Computed values

PbCdSn4S6 (P2/m) by MACE-MPA-0 (machine-learned potential) -> mean atomic volume 25 Å³ per atom
Fe7Ni (I4/mmm) by DFT-r2SCAN -> DOS near E_F (about ±0.2 eV) 0.407 states/eV per atom, near-E_F spin polarization -38.00 %, Voigt–Reuss–Hill shear modulus 85.06 GPa, Hill-averaged Young's modulus 221.5 GPa, C11 317.5 GPa, C12 93.71 GPa
SrMg2Zn6 (Immm) by DFT-PBEsol -> DOS near E_F (about ±0.2 eV) 0.391 states/eV per atom
Rb3CrO8 (I-42m) by DFT-PBEsol -> electron band mass 3.39 m₀